Simulation summary

Within PBE, C8 Nb1 Ta7 [#12] (+2% biaxial strain in the (001) plane, other dimensions held) is found to have a density of states N(E) averaged over approximately E_F ± 0.4 eV of 0.340 states/eV per atom, an energy relative to the unstrained structure of 20.60 meV/atom and an average in-plane stress (σ_xx + σ_yy)/2 (tensile > 0) of 14.05 GPa. Within PBE, Hf4AlN3 [P63/mmc] (+1% biaxial strain in the (0001) plane) is found to have a density of states N(E) averaged over approximately E_F ± 0.4 eV of 0.246 states/eV per atom, an energy relative to the unstrained structure of 3.042 meV/atom and an average in-plane stress (σ_xx + σ_yy)/2 (tensile > 0) of 3.739 GPa. Within PBEsol, monoclinic Nb₆C₅ (+1.2% biaxial strain in the (001) plane) is found to have a density of states N(E) averaged over approximately E_F ± 0.4 eV of 0.348 states/eV per atom, an energy relative to the unstrained structure of 4.854 meV/atom and an average in-plane stress (σ_xx + σ_yy)/2 (tensile > 0) of 5.807 GPa. C1 Ge1 Si8 Sn6 [#8] (+1.6% uniaxial strain along [001]) was studied in PBEsol, where its density of states N(E) averaged over approximately E_F ± 0.4 eV equals 0.219 states/eV per atom. Mo1 S8 V1 W2 [#25] (+1.5% biaxial strain in the (010) plane, other dimensions held) was studied in LDA, where its density of states N(E) averaged over approximately E_F ± 0.4 eV equals 0.235 states/eV per atom, its energy relative to the unstrained structure equals 7.075 meV/atom and its average in-plane stress (σ_xx + σ_yy)/2 (tensile > 0) equals 4.348 GPa. Pt4 S1 Se4 Te3 [#156] (+1.5% biaxial strain in the (0001) plane, other dimensions held) was studied in PBE+D3(BJ) (remark: doubtful: the average over energy may be far from the value at the Fermi level itself, and can even change the other way), where its density of states N(E) averaged over approximately E_F ± 0.4 eV equals 0.326 states/eV per atom. C3 Nb1 Si2 [#156] (-1.2% biaxial strain in the (11-20) plane) was studied in PBE, where its density of states N(E) averaged over approximately E_F ± 0.4 eV equals 0.295 states/eV per atom, its energy relative to the unstrained structure equals 4.676 meV/atom and its average in-plane stress (σ_xx + σ_yy)/2 (tensile > 0) equals -5.469 GPa. Al4 B2 N3 Sb3 [#156] was studied in revTPSS, where its density of states N(E) averaged over approximately E_F ± 0.4 eV equals 0.234 states/eV per atom. Si2 Sn1 [#156] was studied in PBE, where its density of states N(E) averaged over approximately E_F ± 0.4 eV equals 0.164 states/eV per atom. klockmannite CuSe [P63/mmc] (at 9 GPa) was studied in PBEsol, where its density of states N(E) averaged over approximately E_F ± 0.4 eV equals 0.291 states/eV per atom. Within PBEsol, Sr2FeO3F [P4/nmm] (spins ferromagnetic) (remark: doubtful) is found to have a density of states N(E) averaged over approximately E_F ± 0.4 eV of 0.317 states/eV per atom and a spin polarization ratio near the Fermi energy of -59.64 %. Within r2SCAN, copper aluminate spinel (remark: doubtful) is found to have a density of states N(E) averaged over approximately E_F ± 0.4 eV of 0.417 states/eV per atom and a spin polarization ratio near the Fermi energy of -97.59 %. Within PBE+rVV10L, Nb4 Se9 Te1 Zr1 [#156] is found to have a density of states N(E) averaged over approximately E_F ± 0.4 eV of 0.511 states/eV per atom. Cr1 Fe1 Ni1 Pt1 [#25] was studied in r2SCAN, where its density of states N(E) averaged over approximately E_F ± 0.4 eV equals 0.778 states/eV per atom and its largest atomic spin magnetic moment equals 3.144 μB. Ge1 Nb1 O8 Zr2 [#115] was studied in LAK (remark: doubtful), where its density of states N(E) averaged over approximately E_F ± 0.4 eV equals 0.214 states/eV per atom. Within LDA, S1 Se1 Ti1 [#156] is found to have a density of states N(E) averaged over approximately E_F ± 0.4 eV of 0.298 states/eV per atom.